First-principles data

| formula | symmetry | system | theory | workfunction [eV] |
|---|---|---|---|---|
| HoTiGe | P4/nmm | (001) surface | r2SCAN meta-GGA | 2.89 |
| C15 Laves phase CeIr<sub>2</sub> | - | (210) surface plane | r2SCAN meta-GGA | 3.44 |